Simulation summary

Zr$_{2}$Co$_{2}$Au(1 0 0) surface (P4/mbm), 3.4 Å thick layer; HSE (remark: doubtful: it includes the strain energy of another functional's geometry); surface formation energy 1.26 J/m^2
Hf$_{2}$PdCu$_{2}$ (P4/mbm), substitutional silver on the palladium site, 1 of 6 replaced; GGA-PBEsol; N(E) within ~0.4 eV of E$_{F}$ 0.780 states/eV per atom
TaMoS$_{3}$Se (R3m), substitutional arsenic on the selenium site, 1 of 4 replaced; OFR2 (remark: doubtful: it includes the strain energy of another functional's geometry); substitution energy 1.54 eV
CaAl$_{2}$B$_{2}$O$_{7}$ (R32), substitutional cadmium on the aluminum site, 1 of 8 replaced; PBEsol+U; total magnetic moment per cell 1 μB; highest spin moment of any atom 0.374 μB
Ti$_{2}$RuSi$_{2}$(1 0 0) surface (P4/mbm), 6.1 Å thick layer; N12 (remark: doubtful: it includes the strain energy of another functional's geometry); surface formation energy 2.80 J/m^2
Mn$_{2}$ZnC(10-10) surface (P6$_{3}$/mmc), 12.2 Å thick layer; r²SCAN; mean nearest-neighbour distance 2.129 Å; slab thickness between the outermost nuclei 11.48 Å; minimum distance between any two atoms 1.953 Å
CdZn2Te3 (Imm2), (010) surface, 13.2 Å film; r²SCAN; surface formation energy 0.30 J/m^2
Al$_{3}$P$_{2}$Sb (Imm2); HSE; calculated widest band gap in the vicinity of the Fermi level 1.381 eV; calculated energy of the lowest unoccupied state relative to the highest occupied state 1.381 eV
RbKNaSb (P-3m1), (10-10) surface, 14.6 Å film; r²SCAN; mean nearest-neighbour distance 3.282 Å; slab thickness between the outermost nuclei 14.07 Å; minimum distance between any two atoms 2.965 Å
Ti$_{2}$NbGe$_{2}$ (P4/mbm); BEEF-vdW; formation energy -0.59 eV per atom
Sc$_{5}$Rh$_{2}$Au (Fmmm), neutral gold interstitial, relative to the pure elements, supercell of 32 atoms; r²SCAN; energy of formation 0.50 eV
W (Pm-3n), nickel on a lattice site (12-fold site), 1 of 32 replaced; HSE; substitution energy 0.82 eV
Ag$_{4}$C$_{4}$N$_{4}$Te$_{3}$S (Pm); r²SCAN; hole conductivity effective mass (directional harmonic mean) 0.530 m_0; mixing energy relative to AgCNS and AgCNTe in the Pnnm structure 8.502 meV per atom
Ba$_{2}$IrBiO$_{6}$ (P-1); r²SCAN (remark: doubtful); cell volume per atom 15.3 A^3/atom
ordered MoGe$_{0.75}$Si$_{1.25}$ (P4mm), substitutional tantalum on the molybdenum site (site 4 of 4), 1 of 16 replaced; r²SCAN; substitution energy 0.23 eV
WCu$_{4}$Al$_{3}$ (P4/mmm); PET-OMat-S (machine-learned potential) (remark: doubtful: it relaxed to a cell whose proportions differ from the given one's by over 8%); bulk modulus K 138 GPa
CrB-type ScSi(1 0 0) surface, 7.9 Å thick layer; r²SCAN; mean nearest-neighbour distance 2.569 Å; slab thickness between the outermost nuclei 6.071 Å; minimum distance between any two atoms 2.345 Å
AgHS(1 1 0) surface (Ama2), 4.3 Å thick layer; HSE12s; E$_{vac}$ − E$_{CBM}$ 2.31 eV
In8PAs6Sb (Fmm2), neutral P-on-As antisite (site 1 of 2), 32-atom cell, from the pure elements; r²SCAN+D3(BJ)-ATM (remark: doubtful: it includes the strain energy of another functional's geometry); energy of formation 0.09 eV
Ag2TeS2Se (Cc), neutral Ag vacancy (next to 3 S and 1 Se), 48-atom cell; HSE; calculated widest band gap in the vicinity of the Fermi level 2.116 eV; calculated energy of the lowest unoccupied state relative to the highest occupied state 0.000 eV
KAu$_{2}$PSe$_{4}$ (I222); HSE; calculated widest band gap in the vicinity of the Fermi level 1.761 eV; calculated energy of the lowest unoccupied state relative to the highest occupied state 1.761 eV
Sn$_{4}$SbAs$_{2}$(1 0 1) surface (I-42m), 15.7 Å thick layer; r²SCAN; surface formation energy 0.45 J/m^2
BaSr$_{4}$Ca$_{4}$ (I4/mmm), substitutional lanthanum on the strontium site, 1 of 12 replaced; GGA-PBEsol; substitution energy 0.59 eV
CsMgInAs$_{2}$ (C2/m), neutral cesium vacancy, periodic cell with 30 atoms; r²SCAN; calculated widest band gap in the vicinity of the Fermi level 1.166 eV; calculated energy of the lowest unoccupied state relative to the highest occupied state 0.000 eV